Within HSE06 on r2SCAN geometries, an O atom (bonded to 2 In, 1 Ga and 1 Zn; 3.06 Å from the defect) at an O vacancy with one H 2.9 Å away (charge -1; as H on metal; the missing O was bonded to 2 In and 2 Ga; the metals nearest to the vacant site are Zn at 0.9 Å, In at 2.2 Å, In at 2.4 Å, Ga at 2.6 Å and Zn at 3.4 Å) in amorphous phase of In-Ga-Zn-O with 2:3:1 cation stoichiometry (remark: such values missed their lab check; a learned potential made the glass; metals trap two of the electrons, and in HSE06 such forms are almost never as stable as charge +1) is found to have a NQCC C_Q for ¹⁷O of 2.92 MHz.

Within r²SCAN, an O atom (of a hydroxyl; neighbours In at 2.09 Å (which has 5 O), In at 2.16 Å (6 O); H at 0.986 Å; 0.99 Å from the defect) at interstitial H (charge +1; as a hydroxyl; nearest metals Ga at 2.4 Å, In at 2.5 Å, In at 2.5 Å, Zn at 2.7 Å and Ga at 2.9 Å) in amorphous phase of In-Ga-Zn-O with 1:3:2 cation stoichiometry (remark: such values missed their lab check; a learned potential made the glass) is found to have a NQCC C_Q for ¹⁷O of 6.85 MHz and a quadrupolar asymmetry parameter η_Q of 0.34.

An O atom (bonded to 3 In; to 4 In without the defect; 3.11 Å from the defect) at interstitial H (charge -1; as a hydroxyl; nearest metals In at 2.5 Å, In at 2.6 Å, In at 2.8 Å, In at 2.9 Å and In at 3.3 Å) in a-In2O3 was studied in HSE06 on r2SCAN geometries (remark: such values missed their lab check; a learned potential made the glass; it may ionize in a larger cell; metals trap two of the electrons, and in HSE06 such forms are almost never as stable as charge +1), where its NQCC C_Q for ¹⁷O equals 3.49 MHz.

Within LAK on r2SCAN geometries, an O atom (bonded to 1 In, 2 Ga and 1 Zn at 1.88 to 2.30 Å) in amorphous phase of In-Ga-Zn-O with 1:2:1 cation stoichiometry (sample 6, generated by quenching, no defect introduced) (remark: such values missed their lab check; a learned potential made the glass) is found to have a NQCC C_Q for ¹⁷O of -3.12 MHz.

An O atom (bonded to 1 In and 3 Zn; 2.90 Å from the defect) at an O vacancy (charge +2; the missing O was bonded to 1 In and 3 Zn; nearest metals Zn at 2.4 Å, In at 2.4 Å, Zn at 2.5 Å, Zn at 2.7 Å and Zn at 2.9 Å) in amorphous In-Zn-O with In:Zn = 1:3 was studied in LAK on r2SCAN geometries (remark: such values missed their lab check; a learned potential made the glass), where its NQCC C_Q for ¹⁷O equals 3.06 MHz.

Within LAK on r2SCAN geometries, an O atom (bonded to 2 In and 2 Ga; 3.24 Å from the defect) at an O vacancy holding one H (charge -1; as H on metal; the missing O was bonded to 1 In, 2 Ga and 1 Zn; nearest metals Ga at 1.6 Å, Ga at 1.6 Å, Zn at 2.1 Å, In at 2.1 Å and In at 3.7 Å) in amorphous In-Ga-Zn oxide (In:Ga:Zn = 2:1:1) (remark: such values missed their lab check; a learned potential made the glass; it may ionize in a larger cell; metals trap two of the electrons, and in HSE06 such forms are almost never as stable as charge +1; the sign means little, as η is near 1) is found to have a NQCC C_Q for ¹⁷O of -1.91 MHz.

An O atom (bonded to 4 Zn; 2.82 Å from the defect) at an O vacancy holding two H (charge 0; as two H on metals; the missing O was bonded to 2 In and 2 Zn; nearest metals Zn at 2.1 Å, Zn at 2.1 Å, In at 2.2 Å, In at 2.8 Å and Zn at 3.2 Å) in amorphous In-Zn-O with In:Zn = 1:5 was studied in LAK on r2SCAN geometries (remark: such values missed their lab check; a learned potential made the glass), where its NQCC C_Q for ¹⁷O equals -2.16 MHz.

Within LAK on r2SCAN geometries, an O atom (bonded to 1 Ga and 2 Zn; 3.68 Å from the defect) at interstitial H (charge +1; as a hydroxyl; nearest metals Zn at 2.4 Å, Ga at 2.4 Å, Zn at 2.4 Å, Ga at 2.6 Å and Zn at 3.0 Å) in amorphous Ga-Zn-O with Ga:Zn = 1:1 (remark: such values missed their lab check; a learned potential made the glass) is found to have a NQCC C_Q for ¹⁷O of 4.81 MHz.

An O atom (bonded to 3 Ga; 2.71 Å from the defect) at interstitial H (charge +1; as a hydroxyl; nearest metals Ga at 2.4 Å, Ga at 2.4 Å, Ga at 2.8 Å, Ga at 3.0 Å and Ga at 3.3 Å) in a-Ga2O3 was studied in LAK on r2SCAN geometries (remark: such values missed their lab check; a learned potential made the glass), where its NQCC C_Q for ¹⁷O equals 4.77 MHz.

Within r2SCAN with semicore states, an O atom (bonded to 1 In and 2 Ga at 1.83 to 2.11 Å) in amorphous In-Ga-O with In:Ga = 1:2 (sample 8, generated by quenching, no defect introduced) (remark: such values missed their lab check; a learned potential made the glass) is found to have a NQCC C_Q for ¹⁷O of 5.05 MHz.

An O atom (bonded to 1 In, 1 Ga and 2 Zn; 3.96 Å from the defect) at an O vacancy holding two H (charge +2; as one H on metal and a hydroxyl; the missing O was bonded to 3 In and 1 Zn; nearest metals In at 2.0 Å, Zn at 2.3 Å, In at 2.4 Å, In at 2.8 Å and Zn at 2.8 Å) in amorphous phase of In-Ga-Zn-O with 2:1:3 cation stoichiometry was studied in HSE06 on r2SCAN geometries (remark: such values missed their lab check; a learned potential made the glass), where its NQCC C_Q for ¹⁷O equals 1.07 MHz.

An O atom (bonded to 1 In and 2 Ga at 1.88 to 2.06 Å) in amorphous In-Ga-O with In:Ga = 1:5 (sample 7, generated by quenching, no defect introduced) was studied in LAK on r2SCAN geometries (remark: such values missed their lab check; a learned potential made the glass), where its NQCC C_Q for ¹⁷O equals 5.96 MHz.